DFT results

Crystal; Space group; Case; Method; Remark; Result
Ba2MgInZn2Ga4; C222, no. 21; (001) biaxial strain, ε = -1%; r2SCAN meta-GGA; -; "maximum distance from Ba to its first-shell neighbors 3.618 Å; (001) out-of-plane strain 0.669 %"
Ba3Mg2As4; C2/m, no. 12; at p = 6 GPa; r2SCAN meta-GGA; -; "maximum distance from Ba to its first-shell neighbors 3.514 Å; relative volume change -10.54 %"
Ba2Au2Sn; Immm; +3% biaxial strain in the (100) plane; r2SCAN meta-GGA; -; "maximum distance from Ba to its first-shell neighbors 4.226 Å; (100) out-of-plane strain -2.639 %"
Cs2BaCd2Se4; C2/m, no. 12; +2.4% uniaxial deformation along [100]; r2SCAN meta-GGA; -; "maximum distance from Ba to its first-shell neighbors 3.896 Å; mean ε_trans -0.385 %"
BaIn2; Imma, no. 74; (001) biaxial strain, ε = +1.5%; r2SCAN meta-GGA; -; "maximum distance from Ba to its first-shell neighbors 4.444 Å; (001) out-of-plane strain -1.216 %"
BaSi6N8O; Imm2, no. 44; (001) biaxial strain, ε = -1.2%; r2SCAN meta-GGA; -; "maximum distance from Ba to its first-shell neighbors 2.804 Å; (001) out-of-plane strain 0.520 %"
BaTaNbO6; Cm, no. 8; +0.75% uniaxial deformation along [001]; r2SCAN meta-GGA; -; "maximum distance from Ba to its first-shell neighbors 2.711 Å; mean ε_trans -0.120 %"
Ba3MoO6; C2/m, no. 12; (010) biaxial strain, ε = -1%; r2SCAN meta-GGA; -; "maximum distance from Ba to its first-shell neighbors 2.720 Å; (010) out-of-plane strain 1.017 %"
BaZnO2; Cmcm; at 15 GPa; r2SCAN meta-GGA; doubtful: two programs disagree under PBEsol; maximum distance from Ba to its first-shell neighbors 2.661 Å
rhombohedral BaBiO3; R-3, no. 148; (11-20) biaxial strain, ε = +1.5%; r2SCAN meta-GGA; doubtful: the cells may differ in a second way, such as a distortion that only some of them made, so their differences needn't come from the stated change; "maximum distance from Ba to its first-shell neighbors 2.820 Å; (11-20) out-of-plane strain -1.900 %"
BaHBrCl; Pm, no. 6; (001) biaxial strain, ε = +0.5%; r2SCAN meta-GGA; -; "maximum distance from Ba to its first-shell neighbors 4.061 Å; (001) out-of-plane strain -0.475 %"
Ba2Tl2O5; Ima2, no. 46; (001) biaxial strain, ε = -1.2%; r2SCAN meta-GGA; -; "maximum distance from Ba to its first-shell neighbors 2.972 Å; (001) out-of-plane strain 1.293 %"